When an Ir atom occupying an Os lattice site in uranium osmium boride (UOs3B2) (No. 191) (with 16.7% iridium) is calculated with LDA, the density of states within about 0.4 eV of the Fermi energy is 0.888 states/eV per atom, the total magnetic moment per cell is 0.000 Bohr magnetons and the maximum local spin moment is 0.000 Bohr magnetons. When neutral Pt on the Rh site in intermetallic Mo2RhPt (No. 25) (relative to the pure elements, supercell of 32 atoms) is calculated with HSE (remark: doubtful: it includes the strain energy of another functional's geometry), the E_form is -0.41 eV.